crystal & space group & case & theory & remark & result \\
\hline
gas-phase reaction Zn(OEt)2 + NH3 → Zn(NH2)(OEt) + EtOH & - & - & CCSD(T)//PBE0-D3(BJ) & not checked against measurements & enthalpy of reaction at 298 K 17.9 kJ mol⁻¹ \\
a-InGaZnO4 obtained at a quenching rate of 3 K ps⁻¹ & - & O atom (bonded to 2 Ga and 1 Zn at 1.80 to 1.98 Å), pristine, quenched model 5 & LAK on r2SCAN geometries & such values missed their lab check; a learned potential made the glass; the sign means little, as η is near 1 & ¹⁷O quadrupolar coupling constant C_Q -4.03 MHz \\
amorphous Si3N4 with 4.3 NH2 and 4.3 NH per nm² & - & reaction C3H7Cl2Si* + H2 → C3H8Cl2Si + H* at a full inhibitor layer of trichloro(propyl)silane (bound by Si(nPr)Cl3 + H* → SiC3H7Cl2* + HCl; 2.6 per nm²), 1.16 nm² cell, gas at 10 Pa & transition-state theory on optB88-vdW//r2SCAN+rVV10 & r2SCAN+rVV10 missed its lab check on layers' densities and losses; a higher saddle may lie on the way; its edge-sharing tetrahedra may be unusually reactive; one patch of a glass that a learned potential made; the loss may only thin the layer; the slab has a lower form & log10(net TOF / s⁻¹) at 150 °C, without competing reactions -22.3; log10(net TOF / s⁻¹) at 250 °C, without competing reactions -17.5; log10(net TOF / s⁻¹) at 350 °C, without competing reactions -14.3; log10(net TOF / s⁻¹) at 450 °C, without competing reactions -12.0 \\
methyl-terminated OSG (SiCOH) with Me/Si = 1.0 (Si22C22O33H66 cell) & - & reaction Si-O + HCl → Si-Cl + H-O of one molecule with one Si-O bond, attack at the Si of one SiO3C1 unit, 1.63 Å bond taken as typical, leaving O shared by 2 Si with a bridging angle of 145° & r2SCAN on r2SCAN+rVV10 geometries & barely checked against measurements; the glass is a bond-switching model; probably about 0.2 eV too low, to judge by coupled cluster on molecules & relative TS energy ΔE_TS (w.r.t. the gas-phase reactant and guest-free glass) 1.52 eV; ΔE‡ relative to the molecule's lowest minimum beside the bond 1.80 eV \\
pair of neutral Mn and Ir atoms in vacuum & - & lowest-energy electronic state found & scalar-relativistic r2SCAN & - & gap from the lowest to the next electron configuration found with the atoms 0.7 Å apart 0.95 eV; gap from the lowest to the next electron configuration found with the atoms 0.8 Å apart 0.92 eV; gap from the lowest to the next electron configuration found with the atoms 0.9 Å apart 0.84 eV; gap from the lowest to the next electron configuration found with the atoms 1 Å apart 0.56 eV; gap from the lowest to the next electron configuration found with the atoms 1.1 Å apart 0.10 eV; gap from the lowest to the next electron configuration found with the atoms 1.2 Å apart 0.29 eV \\
one Bi atom on free-standing monolayer 1H-MoS2 with one S vacancy in the upper face & - & at the transition state for passing through & r2SCAN+rVV10 & - & out-of-plane position relative to the sheet centre plane -1.20 Å; Bi Bader charge 0.51 e; μ_Bi (Hirshfeld) 0.13 μ_B; spin moment of the whole cell (N↑ − N↓) 1 μ_B; shortest Bi-S distance 2.42 Å; shortest Bi-Mo distance 2.68 Å \\
gas-phase ion-pair formation e⁻ + SiMeBr2 → SiMeBr⁺ + Br⁻ + e⁻ & - & - & ωB97M-V//ωB97X-D3(BJ) & not checked against measurements & thermodynamic threshold energy at 0 K 7.72 eV \\
the reaction SiCl2CH3* → CH3* + SiCl2* on Ru(0001) & - & - & r2SCAN+rVV10//rev-vdW-DF2 & not checked against measurements & reaction energy E_rxn, non-interacting separate adsorbates -0.10 eV \\
fivefold site of GaF3(01-12) & - & ligand transfer F* + SiCl2(CH3)2 → Cl* + SiFCl(CH3)2, which hands Cl to a top Ga atom (originally bonded to 5 F), periodic surface cell, 2.01 nm² in area & HSE06-D3(BJ)//r2SCAN+rVV10 & r2SCAN+rVV10 missed its lab check on barriers & activation barrier relative to the adsorbed state 0.50 eV; E_TS − E_separated reactants -0.48 eV; energy barrier of the back reaction from the adsorbed products 0.94 eV \\
Rh(111) with 6.0 Cl per nm² on its terrace & - & etch step *RhCl2 + *Cl → RhCl3(g) (the Rh is an adatom, and takes Cl from the terrace), 0.99 nm² cell & r2SCAN+rVV10 & its electronic state is in doubt; r2SCAN+rVV10's magnetism here may be an artefact & Rh-Cl separation at the saddle point (bond formed in the reaction) 3.20 Å; Rh-Cl distance at the transition state, a bond that the reaction breaks, shorter of two 2.28 Å; Rh-Cl distance at the transition state, a bond that the reaction breaks, longer of two 3.58 Å; lower bound on the imaginary-mode wavenumber of the transition state 42 cm-1 \\
CHCHC* on Ir(111) & - & - & RPBE//rev-vdW-DF2 & the same calculation in rev-vdW-DF2 missed its lab check & formation energy relative to CH4(g) and H2(g) 4.02 eV \\
clean TiN(100) & - & C atom (bonded to H, C and S, and to Ti of the surface; one of 2 alike) of intact adsorbed thiophene, at a coverage of 0.86/nm² & r2SCAN on r2SCAN+rVV10 geometries & - & C Bader charge (ground state) -0.36 e; Q_Bader of C (final state, incl. core-hole charge) -1.10 e; ΔN_Bader of the adsorbate (core-hole state minus ground state, overestimates charge transfer) 0.64 \\
the reaction SiBr2Cl2* → SiBrCl2* + Br* on Si-terminated C54-TiSi2(111) & - & - & rev-vdW-DF2 & not checked against measurements & reaction energy E_rxn, non-interacting separate adsorbates -0.98 eV \\
reaction Rh(CH3CH(CH2)CH3)Cl2* → RhCl2* + CH3CH(CH2)CH3* on RhAl(110) & - & - & non-spin-polarized r2SCAN+rVV10//rev-vdW-DF2 & the same calculation in rev-vdW-DF2 missed its lab check; these minima needn't be the lowest & activation barrier of the forward step, referenced to the local minimum just before the saddle point 0.814 eV; E_TS − E(local minimum just after the TS) 1.042 eV \\
α-quartz SiO2(0001) with 9.7 geminal silanols per nm² & - & ordered monolayer of the silanetriol C12H25F3O3Si (O-H* + R-Si(OH)3 → O-Si(OH)2R* + H2O, R = 12,12,12-trifluorododecyl), 3.25 molecules per nm², 2 per cell & rev-vdW-DF2 & this kind of calculation missed its lab check; the silanes aren't cross-linked & monolayer height, measured from the uncoated surface's highest atom to the molecules' highest atom with H omitted 12.2 Å \\
Ta3S2 & Aem2 & r2SCAN structure, axes c < a < b & PBEsol + Boltzmann transport with a constant mean free path & not checked against measurements; its Fermi surface is small, so slight doping could change this greatly & orbital MR (B ⊥ I, Bλ = 100 T nm, three-axis average) 5.0 %; orbital MR (B ⊥ I, Bλ = 1000 T nm, three-axis average) 150 %; longitudinal orbital MR ratio [ρ(B) − ρ(0)]/ρ(0) at Bℓ = 100 T nm, three-axis mean 2.7 %; longitudinal orbital MR ratio [ρ(B) − ρ(0)]/ρ(0) at Bℓ = 1000 T nm, three-axis mean 38 % \\
m-Hf0.5Zr0.5O2 (space group P21/c) with uncompensated oxygen vacancies at 1.56% of oxygen sites & - & in-plane lattice fixed to the polar phase's (001) plane at 0% biaxial strain, most stable orientation of this phase, one Hf16Zr16O63 special quasirandom structure & r2SCAN & not checked against measurements & shortest cell edge in the pseudocubic setting 5.052 Å; length of the middle pseudocubic axis 5.264 Å; largest of the three pseudocubic cell lengths 5.281 Å \\
second transition state in the aqueous cleavage of the Si-N bond of Si(NH2)2(OH)-NHSiH3 (a cluster model of silicon nitride) by two HF & - & 3 further explicit waters, etchant at 1 mol/L, its parts already together, associative path; at this point: 3 H transfers & B3LYP-D4/C-PCM & - & length of the Si–N bond to the leaving group 1.732 Å; abs(ν_imag) 720 cm-1 \\
(2×1)-reconstructed Si0.5Ge0.5(100) with each dimer atom capped by one Cl & - & reaction Cl* + Si2H6 → H* + SiH2(SiH3)Cl, 1.22 nm² of surface per supercell & rev-vdW-DF2//r2SCAN+rVV10 & r2SCAN+rVV10 missed its lab check on barriers; a lower path may exist; a lower, reacted state exists; one random arrangement of the alloy & activation energy from the adsorbed state 1.33 eV \\
Cu(111) with 1.1 Br per nm² on its terrace & - & etch step *Cu + *Br → CuBr(g) (the Cu is an adatom, and takes Br from the terrace), 0.88 nm² cell & RPBE//r2SCAN+rVV10 & not checked against measurements & net reaction energy after product desorption 1.50 eV; energy change of the surface reaction up to the adsorbed products, without desorption 0.01 eV; product desorption energy 1.49 eV; reaction energy to the adsorbed product in its most stable configuration found -0.17 eV; desorption energy of the gaseous product from its lowest adsorbed form found 1.67 eV \\
alpha-Al2O3 & R-3c & C on O's site next to C on O's site, charge -1, C1 symmetry, local vibrational mode: the 2nd highest of 2 & r2SCAN & its lab check passed, but had no case like this; may lie within the host's longitudinal optical band & harmonic vibrational frequency shift on substituting ¹³C for both ¹²C atoms of the defect -10.5 cm-1; harmonic isotopic shift on replacing a nearby ¹⁶O with ¹⁸O -12.7 cm-1 \\
gallium zinc oxide (amorphous, 1 Ga per 5 Zn) & - & Zn atom (bonded to 5 O; 3.73 Å from the defect) at an O vacancy (charge 0; the missing O was bonded to 1 Ga and 2 Zn; nearest metals Ga at 1.6 Å, Zn at 1.7 Å, Zn at 2.4 Å, Zn at 2.8 Å and Zn at 2.8 Å) & HSE06 on r2SCAN geometries & such values missed their lab check; a learned potential made the glass & ⁶⁷Zn C_Q 19.5 MHz \\
wurtzite aluminum nitride & - & Si at the N position, spin state with total moment 1 μB for defect charge +4 and 2 μB for defect charge +3 & DD-r2SCAN & it has rearranged away from the named sites; one charge is never the lowest (negative U); an unsure charge correction; such values missed their lab check & vertical emission energy for radiative electron capture at charge state +4 3.03 eV; vertical absorption energy for exciting an electron from the defect at charge +3 to the conduction band 6.46 eV; vertical luminescence energy for valence-band hole capture, initial defect charge +3 0.19 eV; E_abs for hole photoemission to the valence band from q = +4 (vertical) 3.62 eV \\
monoclinic HfO2 & P21/c & Re on Hf's site, net spin 2 μB at charge +1 and 3 μB at charge 0 & r2SCAN & a lower electronic state was found; the host also self-traps holes; from an extrapolated curve; such barriers missed their lab check, and real ones can be far lower & classical activation energy for hole capture at charge 0, from the CC diagram 0.29 eV \\